CuIn in P63/mmc, [1-100] axis strained uniaxially by -3%; r2SCAN (remark: doubtful: the k-mesh, or the interpolation on it, may be too coarse; without LO-TO splitting); highest phonon wavenumber at q = 0 (without LO–TO splitting): 235 cm⁻¹